Calculated properties

compound	space group	case	functional	remark	result
Pt₃AuZn₄	#123	-	r²SCAN+SOC	-	DOS within ~0.2 eV of EF 0.245 states/eV per atom
K₆OSI₂	#225	-	PBEsol+D3(BJ)	-	heat of formation -1.62 eV atom⁻¹
NaIrTe₂	#160	-	PBEsol	doubtful	static dielectric constant ε0 21.3
thortveitite (Sc₂Si₂O₇)	-	under biaxial strain of +3% in the (100) plane, other dimensions fixed	r²SCAN	-	E(ε) − E(0) 23.38 meV per atom; average in-plane stress (σxx + σyy)/2 (tensile > 0) 10.30 GPa